reaction Ru(cymene)(chd)* → Ru(cymene)* + chd* on Ru(0001) precovered with 10.1 H per nm², 1.59 nm² cell, chd: 1,3-cyclohexadiene, cymene: p-cymene by harmonic transition-state theory on rev-vdW-DF2 (remark: this method missed its lab check on clean surfaces' barriers; the layer rearranges into a higher form than its reference, and a lower one may exist; the search may have missed a lower arrangement of the layer; the path may rise further; any barrier to entering the layer is left out; only an estimate, as no saddle converged; may be too fast, as any rise to the separated fragments isn't counted) => log10 of the reaction probability per collision from the gas (300 °C, if the layer doesn't block it) -2.3
reaction IrCp(CO)2* → IrCp(CO)* + CO* on Ir(111) precovered with 5.6 CO per nm², surface cell area 1.61 nm² by harmonic transition-state theory on RPBE//rev-vdW-DF2 (remark: may be too fast, as any rise to the separated fragments isn't counted) => log10 of the reaction probability per collision from the gas (300 °C, if the layer doesn't block it) -14.2
BH3* → BH2* + H* on Mo(321) precovered with 6.3 I/nm², surface cell area 1.11 nm² by harmonic transition-state theory on r2SCAN+rVV10//rev-vdW-DF2 (remark: the same calculation in rev-vdW-DF2 missed its lab check on clean surfaces' barriers; any barrier to entering the layer is left out) => log10 of the reaction probability per collision from the gas (300 °C, if the layer doesn't block it) 0.0